Simulation summary

[r²SCAN] CrPd8 (space group I4/mmm), spin-restricted: density of states within about 0.4 eV of the Fermi energy = 1.496 states/eV per atom
[PET-OMat-S (machine-learned potential)] AlZr4 (space group I4/mmm) (remark: without LO-TO splitting): highest-frequency Γ mode without LO–TO splitting = 270 1/cm
[mBEEF] Se8Ta3W (space group P-6m2): density of states within about 0.4 eV of the Fermi energy = 0.506 states/eV per atom
[PBEsol+DMFT] S2Se4Te4Ti5 (space group P3m1): highest long-lived on-site d-electron moment in the paramagnetic (PM) phase = 0.139 μ_B, largest instantaneous d-electron local moment = 1.566 μ_B, m*/m_band = 1.137
[GGA-PBEsol] lithium cobalt oxide (space group P63/mmc): ρ = 5.009 g/cm^3, mean distance to the closest neighbouring atom = 1.961 angstrom, a = 2.809 angstrom, unit-cell parameter c = 9.498 angstrom, mean Li-site bond distance (CN = 6) = 2.125 angstrom [lab value: LiCoO2 (α-NaFeO2 type, R-3m): density 5.1 g/cm³ (theoretical (X-ray) density)]
[LAK] FHZn (space group Pmn21): conduction-band effective mass = 0.36 m_0
[r2SCAN+D3(BJ)-ATM] C2N4O4Te3 (space group C2/c): formation energy from the elements = 0.40 eV atom⁻¹
[r²SCAN] P5Sb3Sc10Te2 (space group Amm2): theoretical bandgap = 0.00 eV
[revTPSS] MoCoSi (space group F-43m) (remark: doubtful: it includes the strain energy of another functional's geometry): formation energy from the elements = -0.18 eV atom⁻¹
[mBEEF] GeSiTiZr3 (space group P-6m2) (remark: doubtful: it includes the strain energy of another functional's geometry): formation energy from the elements = -0.58 eV atom⁻¹
[LDA] Cl6CsNaRbY (space group F-43m), -1.6% (001) biaxial strain: V/N = 26.6 Å^3/atom
[PET-MAD-S 1.6 (machine-learned potential)] AsIn6P3Sb2 (space group P3m1): Hill shear modulus = 25.27 GPa, E_Hill = 65.69 GPa, elastic modulus C11 = 91.47 GPa, elastic modulus C12 = 37.47 GPa, elastic modulus C13 = 32.16 GPa, elastic modulus C33 = 105.4 GPa
[OFR2] Pt3S3SeTe2 (space group P3m1), ordered P3m1 structure with 33% unlike-atom pairs: density of states within about 0.4 eV of the Fermi energy = 0.320 states/eV per atom
[PBEsol+DMFT] rutile molybdenum dioxide (space group P42/mnm), +0.75% (110) biaxial strain: highest long-lived on-site d-electron moment in the paramagnetic (PM) phase = 2.000 μ_B, largest instantaneous d-electron local moment = 2.390 μ_B
[G0W0+BSE] La2Y2O4I3Br (space group I4mm) (remark: doubtful): lowest direct exciton binding energy = 0.664 eV, spectral position of the lowest-energy bright exciton = 5.010 eV, refractive index at 589 nm including excitonic effects = 2.041
[HSEsol] GeNb2Pd2Si (space group Pmc21): theoretical bandgap = 0.00 eV
[MACE-MPA-0 (machine-learned potential)] AsS3Sc4 (space group I4/mmm): elastic modulus C44 = 45.43 GPa, νH = 0.235, polycrystalline longitudinal sound velocity = 6.875 km/s, polycrystalline transverse sound velocity = 4.046 km/s, ΘD (elastic) = 506.0 K
[GGA-PBEsol] Al7As3N3Sb (space group Imm2): formation energy from the elements = -0.50 eV atom⁻¹
[MACE-MPA-0 (machine-learned potential)] CrO12W3 (space group Cm), +3% (001) biaxial strain: V/N = 14.9 Å^3/atom
[GGA-PBEsol] AlGa7N8 (space group Cm), under 6 GPa: direction-averaged hole mass mh (harmonic mean) = 0.551 m_0
[HSE12s] Hg2SeTe5Zn4 (space group P3m1): theoretical bandgap = 0.68 eV
[HSE06] Li3Mg (space group Fm-3m), keeping the Li3Tl lattice: density of states within about 0.2 eV of the Fermi energy = 0.428 states/eV per atom, average Fermi velocity = 8.784 10⁵ m/s
[GGA-PBEsol] GeIr8 (space group I4/mmm), (110)-plane biaxial strain: +3%, cell clamped out of plane: theoretical bandgap = 0.00 eV
[r2SCAN+rVV10] MoSe4Sn (space group C2/m): V/N = 23.8 Å^3/atom